Computed values

## monoclinic Ti3SiO8 (Cm), neutral V_Ti (5-fold site), 36-atom cell
r²SCAN results
mean outward NN displacement Δr around the defect: 0.086 Å
largest host-atom relaxation distance: 0.734 Å

## monoclinic scandium indium aluminum nitride Sc4In2AlN7 (Cm), neutral V_Sc (site 4 of 4), 42-atom cell
r²SCAN results
mean outward NN displacement Δr around the defect: 0.150 Å
largest host-atom relaxation distance: 0.171 Å

## Sr3Zn2Al7 (C2/m), neutral Sr vacancy (16-fold site), 36-atom cell
r²SCAN results
mean outward NN displacement Δr around the defect: -0.038 Å
largest host-atom relaxation distance: 0.174 Å

## orthorhombic titanium manganese oxide TiMnO4 (Cccm), neutral V_O (next to 1 Mn and 2 Ti), 36-atom cell
r²SCAN results
mean outward NN displacement Δr around the defect: 0.229 Å
largest host-atom relaxation distance: 0.321 Å

## Ge2Sb4SeTe7 (Pm), neutral Sb-on-Ge antisite (site 1 of 2), 28-atom cell
r²SCAN+rVV10 results
mean outward NN displacement Δr around the defect: 0.087 Å
largest host-atom relaxation distance: 0.273 Å

## Ca2Au3Zn4Al (P-4m2), neutral Zn vacancy (site 3 of 3), 30-atom cell
r²SCAN results
mean outward NN displacement Δr around the defect: -0.178 Å
largest host-atom relaxation distance: 0.339 Å

## trigonal Zr8Ga4CN3 (P-3m1), neutral V_Zr (site 3 of 4), 48-atom cell
r²SCAN results
mean outward NN displacement Δr around the defect: 0.125 Å
largest host-atom relaxation distance: 0.129 Å

## orthorhombic Ge5Si4C (Imm2), neutral V_Si (site 2 of 4), 50-atom cell
r²SCAN results
mean outward NN displacement Δr around the defect: -0.255 Å
largest host-atom relaxation distance: 0.414 Å

## triclinic NaPSe3 (P-1), neutral V_Se (site 1 of 3), 30-atom cell
GGA-PBEsol results
mean outward NN displacement Δr around the defect: -0.043 Å
largest host-atom relaxation distance: 0.622 Å

## monoclinic ordered Ga0.5Al0.5P0.5Sb0.5 (P2/m), neutral V_Ga, 32-atom cell
r²SCAN results
mean outward NN displacement Δr around the defect: -0.517 Å
largest host-atom relaxation distance: 2.366 Å

## tetragonal francium indium oxide FrInO2 (I-42d), neutral V_In, 32-atom cell
r²SCAN results
mean outward NN displacement Δr around the defect: 0.192 Å
largest host-atom relaxation distance: 0.404 Å

## rhombohedral Ti-Pd-Al compound Ti3Pd2Al2 (R-3m), neutral Pd_Ti (next to 6 Al, 4 Pd and 4 Ti), 28-atom cell
r²SCAN results
mean outward NN displacement Δr around the defect: -0.016 Å
largest host-atom relaxation distance: 0.159 Å

## rhombohedral Y3NO3 (R-3m), neutral V_Y (next to 2 N and 4 O), 28-atom cell
r²SCAN results
mean outward NN displacement Δr around the defect: 0.232 Å
largest host-atom relaxation distance: 0.330 Å

## rhombohedral cadmium mercury zinc sulfide Cd3HgZn3S7 (R3m), neutral V_Cd (site 2 of 3), 42-atom cell
r²SCAN results
mean outward NN displacement Δr around the defect: -0.169 Å
largest host-atom relaxation distance: 0.220 Å

## cubic ordered W0.75Mo0.25 (Fm-3m), neutral V_W (next to 8 W), 32-atom cell
r²SCAN results
mean outward NN displacement Δr around the defect: -0.023 Å
largest host-atom relaxation distance: 0.027 Å

## tetragonal Ga7As2Sb5 (I-4m2), neutral V_Ga (site 3 of 4), 28-atom cell
r²SCAN results
mean outward NN displacement Δr around the defect: -0.179 Å
largest host-atom relaxation distance: 0.233 Å

## tetragonal Ta-W-Al compound TaW6Al (P4/mmm), neutral W_Ta, 32-atom cell
r²SCAN results
mean outward NN displacement Δr around the defect: -0.019 Å
largest host-atom relaxation distance: 0.019 Å

## orthorhombic SrLaAuSTe2 (Cmcm), neutral V_S, 36-atom cell
r²SCAN results
mean outward NN displacement Δr around the defect: -0.147 Å
largest host-atom relaxation distance: 0.875 Å

## trigonal titanium tin platinum selenide TiSnPt2Se8 (P3m1), neutral V_Se (site 1 of 8), 36-atom cell
r²SCAN+D3(BJ) results
mean outward NN displacement Δr around the defect: 0.384 Å
largest host-atom relaxation distance: 0.403 Å

## ScCoCuIn (F-43m), neutral In-on-Cu antisite, 32-atom cell
GGA-PBEsol results
mean outward NN displacement Δr around the defect: 0.112 Å
largest host-atom relaxation distance: 0.118 Å

## orthorhombic Mg-La-Rh-Ag compound Mg4La2RhAg (Amm2), neutral V_Mg (next to 2 Ag, 5 La, 4 Mg and 1 Rh), 32-atom cell
r²SCAN results
mean outward NN displacement Δr around the defect: 0.000 Å
largest host-atom relaxation distance: 0.143 Å

## Y2Pd4Ga3Ge (P-4m2), neutral Pd-on-Ga antisite (4-fold site), 30-atom cell
r²SCAN results
mean outward NN displacement Δr around the defect: 0.166 Å
largest host-atom relaxation distance: 0.207 Å

## tetragonal Sr-Au-Ag-Al compound Sr2AuAg3Al4 (P-4m2), neutral Al_Ag (5-fold site), 30-atom cell
r²SCAN results
mean outward NN displacement Δr around the defect: -0.010 Å
largest host-atom relaxation distance: 0.144 Å

## monoclinic Zr-Fe-Al compound ZrFe4Al8 (C2/m), neutral V_Al (12-fold site), 26-atom cell
r²SCAN results
mean outward NN displacement Δr around the defect: -0.051 Å
largest host-atom relaxation distance: 0.225 Å

## tetragonal magnesium cobalt nickel carbide MgCoNi2C (P4/mmm), neutral V_Co, 30-atom cell
GGA-PBEsol results
mean outward NN displacement Δr around the defect: -0.072 Å
largest host-atom relaxation distance: 0.235 Å

## tetragonal La-Fe-Al compound LaFe4Al8 (I4/mmm), neutral V_Fe, 26-atom cell
r²SCAN results
mean outward NN displacement Δr around the defect: 0.018 Å
largest host-atom relaxation distance: 0.071 Å

## HgZn7S6Se2 (P3m1), neutral Zn vacancy (site 6 of 7), 48-atom cell
r²SCAN results
mean outward NN displacement Δr around the defect: -0.048 Å
largest host-atom relaxation distance: 0.192 Å

## triclinic vanadium gallium carbide V8GaC4 (P-1), neutral Vac_V (site 4 of 4), 26-atom cell
r²SCAN results
mean outward NN displacement Δr around the defect: -0.068 Å
largest host-atom relaxation distance: 0.121 Å

## monoclinic ordered MoS1.5Te0.5 (P2/m), neutral V_S (site 3 of 3), 24-atom cell
r²SCAN+D3(BJ) results
mean outward NN displacement Δr around the defect: -0.027 Å
largest host-atom relaxation distance: 0.113 Å

## tetragonal Sr-Ru-Ir-Ga compound SrRuIrGa2 (I-4m2), neutral Ga_Ru, 25-atom cell
r²SCAN results
mean outward NN displacement Δr around the defect: 0.107 Å
largest host-atom relaxation distance: 0.119 Å

## hexagonal Zr4InSiC2 (P-6m2), neutral V_Zr (site 2 of 2), 32-atom cell
r²SCAN results
mean outward NN displacement Δr around the defect: 0.152 Å
largest host-atom relaxation distance: 0.167 Å

## tetragonal magnesium ruthenium germanide MgRu2Ge2 (P4/mbm), neutral Mg_Ru, 30-atom cell
r²SCAN results
mean outward NN displacement Δr around the defect: 0.135 Å
largest host-atom relaxation distance: 0.159 Å